[r2SCAN with half a core hole] amorphous InGaZnO4 with a low mass density of 5.24 g cm⁻³, O atom (of a hydroxyl; neighbours In at 2.11 Å (which has 5 O), Zn at 2.17 Å (4 O), Zn at 2.19 Å (4 O); H at 0.973 Å; 0.97 Å from the defect) at interstitial H (charge +1; as a hydroxyl; nearest metals In at 2.6 Å, Zn at 2.7 Å, Zn at 2.7 Å, Zn at 2.7 Å and Ga at 3.3 Å), 1 eV broadening applied, energy calibrant: measured ZnO peak (remark: not checked against measurements; a learned potential made the glass): cross-section at the top of the only O K-edge NEXAFS peak = 1.77 Mb
[r2SCAN with half a core hole] a-In–Ga–Zn–O with cation ratio In:Ga:Zn = 1:3:6, O atom (neighbours Ga at 1.85 Å (which has 4 O), Zn at 1.89 Å (4 O), Zn at 1.94 Å (4 O)), quenched structure 3, no defects, broadening of 1 eV, energy axis shifted so the ZnO peak matches experiment (remark: not checked against measurements; a learned potential made the glass): O K-edge XANES peak height (absolute cross section, peak 1 of 3) = 1.28 Mb, cross section at the 2nd of 3 maxima in the O K-edge NEXAFS = 0.97 Mb, peak absorption cross section σ_peak at the oxygen K edge (3rd peak out of 3) = 0.53 Mb
[r2SCAN with a full core hole] a-In–Ga–Zn–O with cation ratio In:Ga:Zn = 1:1:2, O atom (neighbours Ga at 1.89 Å (which has 3 O), Zn at 1.98 Å (4 O), Zn at 2.07 Å (4 O), In at 2.27 Å (6 O); 2.43 Å from the defect) at an O vacancy (charge 0; the missing O was bonded to 2 Ga and 1 Zn; nearest metals Ga at 1.4 Å, Ga at 1.4 Å, Zn at 2.1 Å, In at 3.1 Å and Zn at 3.2 Å), 1 eV broadening applied, energy calibrant: measured ZnO peak (remark: not checked against measurements; a learned potential made the glass): O K-edge XANES peak height (absolute cross section, peak 1 of 2) = 1.01 Mb, cross section at the 2nd of 2 maxima in the O K-edge NEXAFS = 0.48 Mb
[r2SCAN with a full core hole] amorphous In-Ga-Zn oxide (In:Ga:Zn = 3:1:2), O atom (neighbours Zn at 1.90 Å (which has 4 O), In at 2.15 Å (5 O), In at 2.17 Å (6 O), In at 2.35 Å (6 O)), defect-free, quenched sample 3, 1 eV broadening, energy scale calibrated to ZnO's measured peak (remark: not checked against measurements; a learned potential made the glass): O K-edge XANES peak height (absolute cross section, peak 1 of 2) = 1.40 Mb, cross section at the 2nd of 2 maxima in the O K-edge NEXAFS = 0.77 Mb
[LAK with a full core hole on r2SCAN geometries] amorphous Ga2O3, O atom (neighbours Ga at 1.82 Å (which has 4 O), Ga at 1.91 Å (5 O), Ga at 1.93 Å (5 O); 2.64 Å from the defect) at an O vacancy (charge +2; the missing O was bonded to 3 Ga; nearest metals Ga at 2.6 Å, Ga at 2.8 Å, Ga at 2.8 Å, Ga at 3.0 Å and Ga at 3.2 Å), 1 eV broadening, energy scale calibrated to ZnO's measured peak (remark: not checked against measurements; a learned potential made the glass): O K-edge XANES peak height (absolute cross section, peak 1 of 3) = 1.54 Mb, cross section at the 2nd of 3 maxima in the O K-edge NEXAFS = 0.58 Mb, peak absorption cross section σ_peak at the oxygen K edge (3rd peak out of 3) = 0.60 Mb
[r2SCAN with half a core hole] amorphous In-Ga-Zn oxide (In:Ga:Zn = 2:1:2), O atom (neighbours Ga at 1.86 Å (which has 5 O), Ga at 1.91 Å (5 O), In at 2.15 Å (5 O)), defect-free, quenched sample 1, 1 eV broadening, energy scale calibrated to ZnO's measured peak (remark: not checked against measurements; a learned potential made the glass): O K-edge XANES peak height (absolute cross section, peak 1 of 3) = 1.15 Mb, cross section at the 2nd of 3 maxima in the O K-edge NEXAFS = 0.98 Mb, peak absorption cross section σ_peak at the oxygen K edge (3rd peak out of 3) = 0.92 Mb
[r2SCAN with half a core hole] non-crystalline In2O3, O atom (neighbours In at 2.10 Å (which has 5 O), In at 2.15 Å (6 O), In at 2.26 Å (6 O)), quenched structure 2, no defects, broadening of 1 eV, energy axis shifted so the ZnO peak matches experiment (remark: not checked against measurements; a learned potential made the glass): O K-edge XANES peak height (absolute cross section, peak 1 of 3) = 0.97 Mb, cross section at the 2nd of 3 maxima in the O K-edge NEXAFS = 1.02 Mb, peak absorption cross section σ_peak at the oxygen K edge (3rd peak out of 3) = 0.39 Mb
[r2SCAN with half a core hole] amorphous oxide of In and Zn in the atomic ratio 1:1, O atom (neighbours Zn at 1.98 Å (which has 4 O), In at 2.05 Å (5 O), In at 2.16 Å (6 O)), quenched structure 2, no defects, broadening of 1 eV, energy axis shifted so the ZnO peak matches experiment (remark: not checked against measurements; a learned potential made the glass): O K-edge XANES peak height (absolute cross section, peak 1 of 3) = 0.97 Mb, cross section at the 2nd of 3 maxima in the O K-edge NEXAFS = 1.16 Mb, peak absorption cross section σ_peak at the oxygen K edge (3rd peak out of 3) = 0.40 Mb
[r2SCAN with half a core hole] a-In–Ga–Zn–O with cation ratio In:Ga:Zn = 5:1:6, O atom (neighbours Zn at 1.97 Å (which has 4 O), Zn at 1.97 Å (4 O), In at 2.09 Å (5 O), In at 2.15 Å (5 O)), quenched structure 2, no defects, broadening of 1 eV, energy axis shifted so the ZnO peak matches experiment (remark: not checked against measurements; a learned potential made the glass): O K-edge XANES peak height (absolute cross section, peak 1 of 3) = 1.04 Mb, cross section at the 2nd of 3 maxima in the O K-edge NEXAFS = 1.27 Mb, peak absorption cross section σ_peak at the oxygen K edge (3rd peak out of 3) = 0.45 Mb
[LAK with a full core hole on r2SCAN geometries] a-In–Ga–Zn–O with cation ratio In:Ga:Zn = 5:1:3, O atom (neighbours Zn at 1.96 Å (which has 4 O), Zn at 2.02 Å (5 O), In at 2.13 Å (6 O), In at 2.16 Å (6 O)), quenched structure 2, no defects, broadening of 1 eV, energy axis shifted so the ZnO peak matches experiment (remark: not checked against measurements; a learned potential made the glass): O K-edge XANES peak height (absolute cross section, peak 1 of 2) = 0.86 Mb, cross section at the 2nd of 2 maxima in the O K-edge NEXAFS = 0.96 Mb
[LAK with a full core hole on r2SCAN geometries] a-In–Ga–Zn–O with cation ratio In:Ga:Zn = 2:2:1, O atom (neighbours Ga at 1.85 Å (which has 4 O), Ga at 1.85 Å (4 O), In at 2.15 Å (5 O)), quenched structure 4, no defects, broadening of 1 eV, energy axis shifted so the ZnO peak matches experiment (remark: not checked against measurements; a learned potential made the glass): O K-edge XANES peak height (absolute cross section, peak 1 of 3) = 1.01 Mb, cross section at the 2nd of 3 maxima in the O K-edge NEXAFS = 0.69 Mb, peak absorption cross section σ_peak at the oxygen K edge (3rd peak out of 3) = 0.41 Mb
[r2SCAN with half a core hole] a-In–Ga–Zn–O with cation ratio In:Ga:Zn = 4:1:1, O atom (neighbours Zn at 2.05 Å (which has 6 O), In at 2.11 Å (5 O), In at 2.15 Å (5 O), In at 2.25 Å (6 O)), quenched structure 1, no defects, broadening of 1 eV, energy axis shifted so the ZnO peak matches experiment (remark: not checked against measurements; a learned potential made the glass): O K-edge XANES peak height (absolute cross section, peak 1 of 3) = 1.02 Mb, cross section at the 2nd of 3 maxima in the O K-edge NEXAFS = 0.93 Mb, peak absorption cross section σ_peak at the oxygen K edge (3rd peak out of 3) = 0.98 Mb
[r2SCAN with half a core hole] a-In–Ga–Zn–O with cation ratio In:Ga:Zn = 2:1:1, O atom (of a hydroxyl; neighbours In at 2.18 Å (which has 5 O), In at 2.28 Å (6 O), In at 2.38 Å (5 O); H at 0.977 Å; 0.98 Å from the defect) at interstitial H (charge +1; as a hydroxyl; nearest metals In at 2.6 Å, Ga at 2.6 Å, In at 2.7 Å, Ga at 2.8 Å and In at 2.8 Å), 1 eV broadening applied, energy calibrant: measured ZnO peak (remark: not checked against measurements; a learned potential made the glass): O K-edge XANES peak height (absolute cross section, peak 1 of 4) = 0.96 Mb, cross section at the 2nd of 4 maxima in the O K-edge NEXAFS = 1.13 Mb, peak absorption cross section σ_peak at the oxygen K edge (3rd peak out of 4) = 1.17 Mb, oxygen K-edge X-ray absorption cross section at peak 4 of 4 = 0.53 Mb
[r2SCAN with half a core hole] a-In–Ga–Zn–O with cation ratio In:Ga:Zn = 1:3:2, O atom (neighbours Ga at 1.90 Å (which has 3 O), Ga at 1.91 Å (4 O), Zn at 2.17 Å (5 O), In at 2.19 Å (5 O); 2.96 Å from the defect) at an O vacancy (charge 0; the missing O was bonded to 1 In and 2 Ga; nearest metals Ga at 1.5 Å, Ga at 1.6 Å, In at 2.7 Å, Zn at 3.3 Å and In at 3.5 Å), 1 eV broadening applied, energy calibrant: measured ZnO peak (remark: not checked against measurements; a learned potential made the glass): O K-edge XANES peak height (absolute cross section, peak 1 of 3) = 0.98 Mb, cross section at the 2nd of 3 maxima in the O K-edge NEXAFS = 1.38 Mb, peak absorption cross section σ_peak at the oxygen K edge (3rd peak out of 3) = 0.43 Mb
[r2SCAN with a full core hole] a-In–Ga–Zn–O with cation ratio In:Ga:Zn = 1:1:4, O atom (of a hydroxyl; neighbours Zn at 2.01 Å (which has 4 O), Zn at 2.09 Å (5 O), In at 2.21 Å (6 O); H at 0.974 Å; 0.97 Å from the defect) at interstitial H (charge +1; as a hydroxyl; nearest metals Zn at 2.3 Å, Zn at 2.5 Å, Zn at 2.5 Å, In at 2.6 Å and Ga at 2.7 Å), 1 eV broadening applied, energy calibrant: measured ZnO peak (remark: not checked against measurements; a learned potential made the glass): O K-edge XANES peak height (absolute cross section, peak 1 of 2) = 1.30 Mb, cross section at the 2nd of 2 maxima in the O K-edge NEXAFS = 0.57 Mb
[r2SCAN with a full core hole] a-In–Ga–Zn–O with cation ratio In:Ga:Zn = 4:2:3, mean spectrum of 32 random O atoms, pristine structure, 1 eV smearing, energy scale set by matching the ZnO peak to experiment (remark: not checked against measurements; a learned potential made the glass): cross-section at the top of the only O K-edge NEXAFS peak = 0.86 Mb